When P-6m2 MoP(10-10) on Ia-3 Sc2O3(100) is calculated with r2SCAN+rVV10, the shortest interatomic distance across the interface is 1.59 angstrom and the interface dipole is 1.25 eV.
We ran r2SCAN+rVV10 with HSE06 band edges on a film of orthorhombic YCrO3(100) on cubic Si(110), coincidence cell 2 and found that its Ev(film) - Ev(substrate) is -2.40 eV and its Ec(film) - Ec(substrate) is 0.916 eV.
We ran the RPA on the rivals' mixture (on r2SCAN's orbitals) on δ-MoN [P63mc] and found that its energy above the mixture of competing phases (RPA) is -6 meV/atom.
We ran r2SCAN+rVV10 with HSE06 band edges on R-3m RbLuS2(10-11) on Fd-3m Si(100), fit 2 and found that its Ev(film) - Ev(substrate) is -1.51 eV and its Ec(film) - Ec(substrate) is 0.604 eV.
When a film of SiC(110) (F-43m) on cubic Sr3BiN(110) is calculated with r2SCAN+rVV10, the ideal work of separation (W_sep) is 1.91 J/m2, the shortest interatomic distance across the interface is 1.72 angstrom and the interface dipole is 4.02 eV.
We ran HSE06 + SOC on the junction between Si1−xGex (x = 0.90625) and Hg0.125Zn0.6875Cd0.1875S (substrate: GaAs(110)) and found that its Ev(first layer) - Ev(second layer) is 1.91 eV, its computed band gap of the first layer is 0.745 eV and its computed band gap of the second layer is 2.28 eV.
We ran r2SCAN+rVV10 on InOBr/Cu2WS4 bilayer and found that its E_bind is 9.68 meV/Å^2, its separation between the two sheets is 3.32 angstrom and its interface dipole is -0.0247 eV.
When CuIn3P2S2 [P-4m2] is calculated with DFT (r2SCAN), the atomic volume is 23.4 A^3/atom.
We ran HSE06 + SOC on the junction between ZnO and Mg0.1875Cd0.0625Zn0.75O (substrate: ZnO(0001)) and found that its Ec(second layer) - Ec(first layer) is 0.0793 eV, its computed band gap of the first layer is 2.47 eV and its computed band gap of the second layer is 2.71 eV.
We ran r2SCAN+rVV10 with HSE06 band edges on a film of cubic Ca2Ta2O7(110) on TiO2(101) (I41/amd) and found that its Ev(film) - Ev(substrate) is 1.46 eV and its Ec(film) - Ec(substrate) is 1.58 eV.
When a film of rhombohedral RbDyS2(10-14) on orthorhombic BaI2(001) is calculated with r2SCAN+rVV10, the ideal work of separation (W_sep) is 0.544 J/m2, the shortest interatomic distance across the interface is 3.13 angstrom and the interface dipole is -0.274 eV.
When tetragonal NiThAs2 [P4/nmm] is calculated with DFT (r2SCAN), the atomic volume is 19.5 A^3/atom.